Calculated properties

Task: estimate the HSE result for La$_5$Zn$_4$Al (space group P4/mmm, no. 123).
Answer: density of states within about 0.2 eV of the Fermi level 0.853 states/eV per atom

Task: estimate the GGA-PBEsol result for a neutral palladium-on-magnesium antisite in MgFe$_2$Pd$_9$ (space group P4/mmm, no. 123) (48-atom cell).
Answer: density of states within about 0.4 eV of the Fermi level 0.915 states/eV per atom, spin polarisation near the Fermi level -27.10 %, net spin moment of the cell 34.3 μB and largest spin moment on one atom 3.284 μB

Q: What does mBEEF give for a neutral Pd interstitial in SrPd3Au2 (space group P6/mmm) (36-atom cell, from the pure elements) (remark: doubtful: it includes the strain energy of another functional's geometry)?
A: The formation energy is 0.87 eV.

Task: estimate the DFT-LDA result for the (010) surface of SrFeN2 (space group P21/c) (15.3 Å film).
Answer: work function 2.49 eV

Q: What does vdW-DF-cx give for Mn$_2$VS$_4$ (space group C2/m, no. 12)?
A: The net magnetic moment is 1.45 μB/atom.

Q: What does rVV10 give for a substitutional chlorine impurity at the selenium site in wurtzite MgSe (1 in 18)?
A: The calculated widest gap near the Fermi level is 2.344 eV and the calculated gap between filled and empty levels is 0.000 eV.
Experiment gives undoped MgSe (zinc blende, F-43m) a band gap of 4.05 eV (300 K).

Task: estimate the r²SCAN result for Sb substituting for Ga in wurtzite GaAs (space group P63mc) (1 in 18).
Answer: lattice constant a 4.040 Å, lattice constant c 6.619 Å, mean distance from the doped site to its 4 nearest neighbours 2.732 Å and change in volume per atom 2.853 %

Q: What does r2SCAN+SOC give for Hf$_5$CN$_4$ (space group I4/mmm, no. 139) (remark: doubtful)?
A: The density of states within about 0.4 eV of the Fermi level is 0.249 states/eV per atom.

Task: estimate the GGA-PBEsol result for Ba2Zn4AlSn3 (space group P-4m2).
Answer: volume 23.8 Å³/atom

Task: estimate the r²SCAN result for C substituting for O in ilmenite CdSnO3 (space group R-3) (1 in 24).
Answer: substitution energy 7.63 eV

Q: What does MEAM (force field) give for CoPt3 (space group P4/mmm) (remark: without LO-TO splitting)?
A: The highest zone-center phonon frequency is 207 cm-1.

Task: estimate the HSE result for a substitutional zinc impurity at the copper site in La$_3$Cu$_2$Al$_3$ (space group P2$_1$/m, no. 11) (1 in 8).
Answer: substitution energy -0.31 eV

Task: estimate the r2SCAN-L result for InGaS2 (space group I4/mcm).
Answer: density of states within about 0.4 eV of the Fermi level 0.107 states/eV per atom

Q: What does AM05+U give for a substitutional manganese impurity at the magnesium site in layered hexagonal MgMoN$_2$ (25% Mn)?
A: The calculated widest gap near the Fermi level is 0.650 eV and the calculated gap between filled and empty levels is 0.650 eV.

Q: What does MACE-MPA-0 (machine-learned potential) give for the neutral tellurium vacancy (site 2 of 2) in PdTe$_2$ (space group Pnma, no. 62) (24-atom cell, Te-rich)?
A: The formation energy is 0.94 eV.

Task: estimate the DFT-LDA result for a (100) film of YTe2 (about 11 Å thick, with Se for the outermost Te) (remark: doubtful).
Answer: density of states within about 0.2 eV of the Fermi level 0.389 states/eV per atom

Q: What does r²SCAN give for V$_2$FeNiSn$_2$ (space group I$\bar{4}$2d, no. 122)?
A: The formation energy is -0.04 eV/atom.

Q: What does HSE give for a (0 0 1) slab of Ba$_8$Au$_2$P (space group C2/m, no. 12) (14.8 Å film)?
A: The density of states within about 0.2 eV of the Fermi level is 0.866 states/eV per atom.

Q: What does GGA-PBEsol give for CsHgInCl$_6$ (space group P312, no. 149)?
A: The lowest optical phonon at the zone centre (negative if imaginary) is 35.63 cm⁻¹.

Task: estimate the r²SCAN result for a substitutional tungsten impurity at the aluminum site in 211 MAX phase Nb$_2$AlC (1 in 8).
Answer: lattice constant a 3.104 Å, lattice constant c 13.99 Å, mean distance from the doped site to its 12 nearest neighbours 2.995 Å and change in volume per atom 0.214 %

Task: estimate the DFT-LDA result for a (11$\bar{2}$0) slab of SrBi$_2$O$_6$ (space group P$\bar{3}$1m, no. 162) (11.2 Å film).
Answer: electron affinity 6.45 eV

Task: estimate the PBEsol+DMFT result for CrNi$_5$ (space group P$\bar{6}$2m, no. 189).
Answer: largest lasting moment of a d shell in the paramagnet 1.344 μB, largest instantaneous moment of a d shell 2.470 μB and mass enhancement of the quasiparticles 1.935

Task: estimate the HSE06+D3 result for a sheet of Ga2Te5 (space group C2/m) (2 layers).
Answer: cleavage energy 0.22 J/m2

Task: estimate the r²SCAN result for a substitutional iron impurity at the aluminum site (site 4 of 4) in Ta$_2$NbAl$_9$ (space group I4/mmm, no. 139) (1 in 36).
Answer: substitution energy 1.10 eV